Computed values

rhombohedral ordered Mg0.5Zn0.5O in R-3m, +1.6% uniaxial strain along [0001] | r2SCAN meta-GGA | average lateral strain -0.353 %
hexagonal Y2CN2O2 in P63/mmc, +1.5% uniaxial strain along [0001] | r2SCAN meta-GGA | average lateral strain -0.452 %
tetragonal SnAuCu in I4/mmm, +1.5% uniaxial strain along [110] | r2SCAN meta-GGA | average lateral strain -0.501 %
delta′-NbN in P63/mmc, +0.8% uniaxial strain along [0001] | r2SCAN meta-GGA | average lateral strain -0.148 %
KIrS2 in R3m, +3% uniaxial strain along [0001] | HSE06 hybrid DFT | average lateral strain -0.464 %
Cu2AlBSe4 in I-4, -1.5% uniaxial strain along [001] | HSE06 hybrid DFT | average lateral strain 0.584 %
Mg2HgZn5Se8 in P3m1, -1.5% uniaxial strain along [11-20] | HSE06 hybrid DFT | average lateral strain 0.449 %
Hf3Pt2SSe9 in P3m1, +0.5% uniaxial strain along [1-100] | r2SCAN+rVV10 | average lateral strain -0.133 %
tetragonal Ag3LiY2Ba2 in I4mm, -0.5% uniaxial strain along [001] | r2SCAN meta-GGA | average lateral strain 0.148 %
rhombohedral In5N4P in R3m, -0.75% uniaxial strain along [0001] | r2SCAN meta-GGA | average lateral strain 0.198 %
AlB2N2P in I-4m2, +3% uniaxial strain along [110] | r2SCAN meta-GGA | average lateral strain -0.690 %
rhombohedral ordered PbSnS1.5Se0.5 in R-3m, -1.5% uniaxial strain along [0001] | r2SCAN meta-GGA | average lateral strain 0.507 %
delta-WC, +0.8% uniaxial strain along [0001] | r2SCAN meta-GGA | average lateral strain -0.139 %
trigonal CuCo2Nb3 in P-3m1, +2% uniaxial strain along [11-20] | r2SCAN meta-GGA | average lateral strain -0.627 %
rhombohedral InBPSb in R3m, -0.5% uniaxial strain along [0001] | r2SCAN meta-GGA | average lateral strain 0.095 %
trigonal Sn3TiS3Se5 in P3m1, +0.8% uniaxial strain along [1-100] | rVV10 | average lateral strain -0.190 %
Sc2TeSe in P-6m2, +4.5% uniaxial strain along [0001] | r2SCAN meta-GGA | average lateral strain -1.774 %
tetragonal Ru2LaSi2N in I4/mmm, -3% uniaxial strain along [110] | r2SCAN meta-GGA | average lateral strain 0.910 %
tetragonal MnCuYGe2 in I-4m2, -1.5% uniaxial strain along [110] | r2SCAN meta-GGA | average lateral strain 0.421 %
akimotoite (MgSiO3), +3% uniaxial strain along [0001] | r2SCAN meta-GGA | average lateral strain -0.350 %
omega-Nb in P6/mmm, -1.5% uniaxial strain along [1-100] | r2SCAN meta-GGA | average lateral strain 0.461 %
InAlN2 in P3m1, +1.6% uniaxial strain along [1-100] | r2SCAN meta-GGA | average lateral strain -0.414 %
trigonal Hg2Cd3MgS6 in P3m1, -0.8% uniaxial strain along [11-20] | HSE06 hybrid DFT | average lateral strain 0.278 %
trigonal ordered Mg0.5Zn0.5S0.75Se0.25 in P3m1, +2% uniaxial strain along [11-20] | r2SCAN meta-GGA | average lateral strain -0.649 %
Cu4Si in I4/m, +2.25% uniaxial strain along [001] | r2SCAN meta-GGA | average lateral strain -0.760 %
tetragonal ZnRu3V2 in P4/mmm, -0.8% uniaxial strain along [001] | r2SCAN meta-GGA | average lateral strain 0.231 %
tetragonal ordered Mg0.5Cd0.25Zn0.25O in P-4m2, +1% uniaxial strain along [001] | r2SCAN meta-GGA | average lateral strain -0.431 %
hexagonal CuLaSi in P63/mmc, -1.5% uniaxial strain along [11-20] | r2SCAN meta-GGA | average lateral strain 0.442 %
Bi4SeTe5 in R-3m, -1.6% uniaxial strain along [1-100] | r2SCAN+rVV10 | average lateral strain 0.544 %
Li2InGaSe4 in I-4, +1% uniaxial strain along [001] | r2SCAN meta-GGA | average lateral strain -0.421 %
tetragonal B2NAs in P-4m2, +1.6% uniaxial strain along [001] | HSE06 hybrid DFT | average lateral strain -0.308 %
trigonal Pt2Sn3S8Se2 in P3m1, -1.5% uniaxial strain along [11-20] | r2SCAN+D3(BJ) | average lateral strain 0.503 %